Calculated properties

Compound	Symmetry	System	Method	Remark	Result	experimental value
D019 MoIr$_{3}$	-	lanthanum-on-molybdenum substitution, on 1 of 6 sublattice sites	TPSS	doubtful: it includes the strain energy of another functional's geometry	substitution energy 1.68 eV	-
hcp Fe	P63/mmc	Ti substituting for Fe, 1 in 36	r2SCAN meta-GGA	doubtful: the cells may be in different spin or electronic states, so their differences needn't come from the stated change	total spin magnetic moment of the cell 87.77 μB	-
Ti4NbN4	I4/m	(100) surface, 6.7 Å film	r2SCAN meta-GGA	-	specific surface energy 2.44 J/m²	-
Sc$_{2}$RhZn	Fm-3m, no. 225	(110)-oriented surface, 4.6 Å slab	PET-MAD-S 1.6 (machine-learned potential)	-	specific surface energy 1.34 J/m²	-
NiCr2S4	C2/m	(001) surface, 5.1 Å film	DFT (PBEsol)	-	calculated bandgap 0.00 eV	-
Mg$_{4}$Ag$_{5}$Bi	P4/mmm, no. 123	-	PET-OMat-S (machine-learned potential)	-	formation enthalpy -0.17 eV/atom	-
V2Cr2GaSe8	Imm2	neutral Se vacancy (next to 2 Cr and 1 V), 26-atom cell, from the pure elements	DFT (PBEsol)	-	formation enthalpy 2.84 eV	-
Zr$_{3}$As$_{2}$	-	slab cut parallel to the (001) plane, thickness ≈ 10 Å, Ti substituted for the outermost Zr	DFT (PBEsol)	-	work function Φ 4.11 eV	-
gamma-Si$_{3}$N$_{4}$	Fd-3m, no. 227	palladium-on-silicon substitution (6-fold site), 4.17% Pd substitution	CAM-B3LYP+SOC	-	calculated largest energy gap near the Fermi level 7.136 eV; calculated energy of the lowest unoccupied state relative to the highest occupied state 7.136 eV	undoped Si3N4 (γ, spinel, Fd-3m): band gap 5.05 eV
CdZnSiO$_{4}$	Cm, no. 8	neutral oxygen vacancy (site 2 of 6), 28 atoms per supercell	r2SCAN meta-GGA	-	calculated largest energy gap near the Fermi level 1.786 eV; calculated energy of the lowest unoccupied state relative to the highest occupied state 1.786 eV	-
Hf$_{4}$AlC$_{2}$Se	P-6m2, no. 187	neutral selenium-on-carbon antisite, 32 atoms per supercell	DFT (PBEsol)	-	near-Fermi-level density of states (DOS, window half-width ≈ 0.4 eV) 0.265 states/eV per atom	-
Cr2Hf2C3	C2/m	-	DFT (PBEsol)	without LO-TO splitting	highest optical phonon frequency at Γ 751 cm-1	-
Sb2S3	P-1	Ge substituting for Sb (site 3 of 4), 1 in 16	HSE06+D3(BJ)	doubtful: it includes the strain energy of another functional's geometry	substitution energy 1.10 eV	-
Hf2MnRh	Fm-3m	(110) surface, 4.5 Å film	PBEsol+SOC	-	specific surface energy 2.16 J/m²	-
PrAlH$_{6}$	R-3m, no. 166	(11-20)-oriented surface, 12.6 Å slab	r2SCAN meta-GGA	-	net spin moment 0.25 μB/atom	-
Ru2GeSi	Fm-3m	Fe substituting for Ru, 1 in 16	TM	doubtful: it includes the strain energy of another functional's geometry	substitution energy 0.70 eV	-
LiFePb2O6	R3	neutral Li-on-Pb antisite (site 1 of 2), 40-atom cell	DFT (PBEsol)	-	near-Fermi-level density of states (DOS, window half-width ≈ 0.4 eV) 0.271 states/eV per atom; spin polarization ratio near the Fermi energy -73.87 %; total spin magnetic moment of the cell 7.47 μB; largest local spin magnetic moment μ$_{spin}$ 1.704 μB	-
beta-Ge3N4	P63/m	Se substituting for Ge, 1 in 18	MS0	doubtful: it includes the strain energy of another functional's geometry	substitution energy 5.50 eV	-
Ba$_{3}$Sc$_{2}$NbO$_{9}$	P-3m1, no. 164	neutral hydrogen in an interstitial position, 30 atoms per supercell	r2SCAN meta-GGA	-	near-Fermi-level density of states (DOS, window half-width ≈ 0.4 eV) 0.419 states/eV per atom	-
Ta$_{2}$W$_{3}$S$_{9}$Se	R3m, no. 160	neutral tungsten vacancy (site 2 of 3), relative to the pure elements, supercell of 45 atoms	BEEF-vdW	doubtful: it includes the strain energy of another functional's geometry	formation enthalpy 5.22 eV	-
Ga$_{3}$AlP$_{3}$Sb	R3m, no. 160	neutral phosphorus vacancy (next to 4 Ga), relative to the pure elements, supercell of 32 atoms	HSE06 hybrid DFT	doubtful: it includes the strain energy of another functional's geometry	formation enthalpy 2.95 eV	-
Ni$_{3}$GeTe$_{2}$	P6$_{3}$/mmc, no. 194	two-dimensional (2D) nanosheet, 1-layer	r²SCAN+D3(BJ)	-	average distance from each atom to its closest neighbor 2.462 Å; vertical distance between the top and bottom atoms 5.152 Å; length of lattice vector a 3.897 Å	-
Sn$_{2}$PtSe$_{6}$	P-31m, no. 162	two-dimensional (2D) nanosheet, 4L	vdW-DF2	-	calculated bandgap 1.10 eV	-
Zr$_{2}$MoCu	Fm-3m, no. 225	tungsten-on-molybdenum substitution, on 1 of 8 sublattice sites	PET-OMat-S (machine-learned potential)	-	substitution energy 0.39 eV	-